DFT results

Calculations on a neutral O interstitial in Zr2O (space group P-31m) (27-atom cell, Zr-rich) with r²SCAN yield a formation energy of 1.08 eV.